{"formula": "protonolysis reaction RuOClF3(g) + HCl(g) → RuOCl2F2(g) + HF(g)", "xc": "PW6B95-D3(BJ)//ωB97X-D3(BJ)", "remark": "the same calculation in ωB97M-V missed its lab check on transition metals' reaction enthalpies", "ΔH of reaction at 298 K [kJ mol⁻¹]": -43.7}